DFT results

Formula, System, Functional, Remark, Result
gaseous SrMe2, name: dimethylstrontium, ωB97X-D3(BJ), -, zero-point vibrational energy 1.762 eV
H_ad on RhAl(110) (mixed Al/Rh termination), "1.3 H/nm², most stable site", RPBE on rescaled rev-vdW-DF2 geometries, the same calculation in rev-vdW-DF2 missed its lab check on pure metals, hydrogen adsorption energy E_ads referenced to gas-phase 1/2 H₂ (negative values are exothermic) -0.31 eV
an O vacancy holding one H in amorphous In-Zn oxide (In:Zn = 5:1), "charge 0, with H bonded to In at 1.82 Å, In at 2.24 Å, In at 2.26 Å, and 2.27 Å from the nearest O", r2SCAN, a learned potential made the glass, Bader net charge on hydrogen -0.44 e
gaseous Ir(Me-amd)2, "name: bis(N,N'-dimethylacetamidinato)iridium", B2GP-PLYP-D3(BJ)//ωB97X-D3(BJ), not checked against measurements; more diffuse functions might bind the anion more, EA_ad 0.26 eV; anion vertical detachment energy 0.38 eV
α-quartz SiO2(0001) with 9.7 F per nm², "recoil ejection of O from the surface, T = 0 K, cell area A = 1.44 nm², E_recoil = 12.62 eV, outward and ⊥ surface, O bound to 2 substrate Si atoms, height −1.87 Å relative to the topmost atom, single trajectory", r2SCAN molecular dynamics, -, magnetisation integrated within the O's atomic spheres at t = 69.94 fs 1.58 μB; magnetisation integrated within the O's atomic spheres at t = 90.94 fs 1.57 μB; magnetisation integrated within the O's atomic spheres at t = 114.94 fs 1.57 μB
wurtzite Al0.83Sc0.17N with Gd on 16.7% of the cation sites, "stress-free, one quasi-random Al32Sc8Gd8N48 cell, uniform polarization reversal through the layered hexagonal structure", PBEsol, not checked against measurements, "polarization switching barrier 134.0 meV per formula unit; ΔE between final and initial polarization states, E_final − E_initial, with dopants kept on their original sites -11.8 meV per formula unit"
a-WO₃ surface (4.1 OH nm⁻²) representing the native oxide of tungsten, "reaction O-H* + MoO2Cl2 → O-MoO2Cl* + HCl at a full inhibitor layer of ethanol (bound by EtOH + OH* → C2H5O* + H2O; 3.4 per nm²), less one molecule per cell,, 1.46 nm² slab cell, gas phase at 10 Pa", transition-state theory on r2SCAN+rVV10, "not checked against measurements; from a constrained structure, not a true saddle; one patch of a glass that a learned potential made; with estimated vibrations", "log10 of the net rate per site in s⁻¹ at 250 °C, ignoring competing reactions 0.6; log10 of the net rate per site in s⁻¹ at 400 °C, ignoring competing reactions 0.3; log10 of the net rate per site in s⁻¹ at 550 °C, ignoring competing reactions 0.1"
hydrogen interstitial near the interface between orthorhombic Hf₀.₅Zr₀.₅O₂(100) and amorphous SiO₂, "depth of 2.8 Å in amorphous SiO₂ from interface 2, 1 O neighbor(s) in charge state +1, 1 Si and 1 Zr neighbor(s) in charge state -1", HSE06, one site in one model; a metastable level; its depth differs with its charge; this method missed its lab check, "CTL (+1/0) relative to the o-Hf₀.₅Zr₀.₅O₂ VBM 5.09 eV; transition level below conduction band of orthorhombic Hf0.5Zr0.5O2 (+1/0) 0.48 eV; thermodynamic charge-state transition energy (+1/0) measured from the valence band top of amorphous SiO₂ 5.61 eV; E_C − E_t (+1/0, a-SiO₂) 1.87 eV; CTL (0/-1) relative to the o-Hf₀.₅Zr₀.₅O₂ VBM 2.34 eV; transition level below conduction band of orthorhombic Hf0.5Zr0.5O2 (0/-1) 3.22 eV"
isolated system of one neutral strontium atom and one neutral niobium atom, "lowest electronic state found, relative to the separated-atom limit", scalar-relativistic MP2, not checked against measurements, interatomic potential at 1.5 Å 24.20 eV; interatomic potential at 1.6 Å 15.55 eV; interatomic potential at 1.8 Å 6.200 eV; interatomic potential at 2 Å 2.501 eV
"amorphous mixed oxide of indium, gallium and zinc in the atomic proportions 3:1:1", "O atom (neighbours Ga at 1.85 Å (which has 4 O), In at 2.15 Å (6 O), In at 2.18 Å (6 O); 3.21 Å from the defect) at an O vacancy (charge 0; the missing O was bonded to 2 In and 1 Ga; nearest metals Ga at 1.6 Å, In at 1.9 Å, In at 2.6 Å, In at 3.5 Å and In at 3.7 Å)", r2SCAN, such values missed their lab check; a learned potential made the glass; it may ionize in a larger cell, electric quadrupole coupling constant C_Q of the O-17 nucleus 3.11 MHz; electric-field-gradient (EFG) asymmetry η 0.84
gas-phase dissociative electron attachment e⁻ + Sn(OH)(dmap) → Sn(OH) + dmap⁻, dmap: 1-dimethylamino-2-propoxo, r2SCAN-D4//ωB97X-D3(BJ), not checked against measurements, thermochemical threshold at 0 K 2.30 eV
free-standing (001) slab of tetragonal (P42/nmc) HfO₂ with 6 cation layers, "orientation given for a 3.6 × 3.6 × 5.2 Å bulk cell, each surface with 1 NH in place of 1 O per 25 Å²", PBEsol on r2SCAN+rVV10 geometries, not checked against measurements; it may have no barrier to the lower form; sensitive to the arrangement of H; only metastable, magnitude of the vacuum-level offset between the two faces 0.00 eV